With transition-state theory on HSE06-D3(BJ)//r2SCAN+rVV10 with a CCSD(T) cluster correction, we obtain for the etch step (*O)3SiF + H2O(g) → (*O)2SiF(OH) + *OH (H2O breaking the Si-O back bond; biaxially strained by -4%) on α-cristobalite SiO2(101) with 4.9 single silanols per nm² (1.50 nm² cell) (remark: r2SCAN+rVV10 missed its lab check on barriers) a log10 of the forward rate per vacant site (s⁻¹) from the gas at a reactant partial pressure of 1 Torr and 25 °C of -21.7, a log10 of the forward rate per vacant site (s⁻¹) from the gas at a reactant partial pressure of 1 Torr and 250 °C of -11.6, a log10 of the forward rate per vacant site (s⁻¹) from the gas at a reactant partial pressure of 1 Torr and 600 °C of -6.1, a base-10 logarithm of the first-order rate constant in s⁻¹ for reaction of the adsorbed reactant at 25 °C of -21.4, a base-10 logarithm of the first-order rate constant in s⁻¹ for reaction of the adsorbed reactant at 250 °C of -7.1 and a base-10 logarithm of the first-order rate constant in s⁻¹ for reaction of the adsorbed reactant at 600 °C of 0.4.
With optB88-vdW on rev-vdW-DF2 geometries, we obtain for an ordered monolayer of the thiol C6H6S (R-SH → RS* + ½ H2, R = phenyl) on clean Nb(110) single-crystal surface (remark: not checked against measurements; a small difference, which magnifies errors) a ΔE per added molecule (4.34 → 5.21 molecules/nm², ΔE < 0 favorable) of -1.9 eV.